Simulation summary

Formula	Case	Theory	Remark	Result
the reaction CHC(O)CHCC* → CCCHC(C)O* + H* on Rh(100)	-	harmonic transition-state theory on rev-vdW-DF2	this method missed its lab check on barriers	log10 of the forward rate constant in s⁻¹ (200 °C) 8.4; log10 of the forward rate constant in s⁻¹ (300 °C) 9.4; log10 of the forward rate constant in s⁻¹ (400 °C) 10.2; log10 of the backward rate constant in s⁻¹ (300 °C, per site at unit coverages) 6.9
BHF(ads) → BF(ads) + H(ads) on the Ir(100) surface	-	harmonic transition-state theory on RPBE//rev-vdW-DF2	the saddle is mainly another motion than the bond's breaking	log10 of the forward rate constant in s⁻¹ (200 °C) 12.2; log10 of the forward rate constant in s⁻¹ (300 °C) 12.2; log10 of the forward rate constant in s⁻¹ (400 °C) 12.2; log10 of the backward rate constant in s⁻¹ (300 °C, per site at unit coverages) -2.0
reaction Ru(CH2CHCHCH2)(PhEt)* → Ru(PhEt)* + CH2CHCHCH2* on Ru(10-15) precovered with 11.8 H per nm²	1.69 nm² cell, PhEt: ethylbenzene	harmonic transition-state theory on rev-vdW-DF2	this method missed its lab check on clean surfaces' barriers; an adsorbate's ring lies on the surface, and has nearly left its metal; may be too fast, as any rise to the separated fragments isn't counted	log10 of the forward rate constant in s⁻¹ (200 °C) 8.1; log10 of the forward rate constant in s⁻¹ (300 °C) 9.0; log10 of the forward rate constant in s⁻¹ (400 °C) 9.6
MoO₂F₂(ads) → MoOF₂(ads) + O(ads) on Mo(110) at a C₂H₅ precoverage of 3.6 nm⁻²	1.12 nm² cell	harmonic transition-state theory on RPBE//rev-vdW-DF2	the layer rearranges into a higher form than its reference, and a lower one may exist; may be too fast, as any rise to the separated fragments isn't counted	log10 of the forward rate constant in s⁻¹ (200 °C) 10.9; log10 of the forward rate constant in s⁻¹ (300 °C) 11.2; log10 of the forward rate constant in s⁻¹ (400 °C) 11.5; log10 of the reaction probability per collision from the gas (300 °C, if the layer doesn't block it) 0.0